{"compound": "B₄P₃As", "space_group": "P3m1, trigonal", "system": "(112̄0)-oriented surface, film thickness 4.8 Å", "method": "HSE06 hybrid DFT", "VBM depth below vacuum [eV]": 6.22}
{"compound": "CdBr2", "system": "Zn substituting for Cd in a sheet, 1 in 12", "method": "HSE12s", "VBM depth below vacuum [eV]": 8.26}
{"compound": "In₅GaAs₂Sb₄", "space_group": "C2, monoclinic", "system": "(100)-oriented surface, film thickness 13.4 Å", "method": "HISS", "VBM depth below vacuum [eV]": 5.08}
{"compound": "Cs₂Y₂S₃Te", "space_group": "P3m1, trigonal", "system": "(112̄0)-oriented surface, film thickness 10.3 Å", "method": "HISS+SOC", "VBM depth below vacuum [eV]": 4.08}
{"compound": "H₃OBr", "system": "isolated sheet", "method": "HISS", "remark": "doubtful", "VBM depth below vacuum [eV]": 8.95}
{"compound": "Cs₂TlSb", "space_group": "P2₁/m, monoclinic", "system": "(010)-oriented surface, film thickness 7.1 Å", "method": "r2SCAN meta-GGA", "VBM depth below vacuum [eV]": 2.29}
{"compound": "HfPtSe₂Te₂", "system": "isolated sheet", "method": "HSE06 hybrid DFT", "remark": "doubtful", "VBM depth below vacuum [eV]": 5.31}
{"compound": "K2NiF4-type Sr₂RuO₄", "system": "(100)-oriented surface, film thickness 9.6 Å", "method": "HISS+SOC", "VBM depth below vacuum [eV]": 3.98}
{"compound": "SnFBr", "space_group": "P21/m", "system": "sheet, 2 layers", "method": "HSE06 hybrid DFT", "remark": "doubtful: the cells may differ in a second way, such as a distortion that only some of them made, so their differences needn't come from the stated change", "VBM depth below vacuum [eV]": 6.07}
{"compound": "RbKBi2O4", "space_group": "C2", "system": "(100) surface, 9.8 Å film", "method": "r2SCAN meta-GGA", "VBM depth below vacuum [eV]": 5.33}
{"compound": "InAl3As4", "space_group": "P3m1", "system": "(11-20) surface, 10.2 Å film", "method": "HLE16", "VBM depth below vacuum [eV]": 6.45}
{"compound": "NaLiTe", "space_group": "Pnma, orthorhombic", "system": "(100)-oriented surface, film thickness 11.4 Å", "method": "TPSS", "VBM depth below vacuum [eV]": 5.41}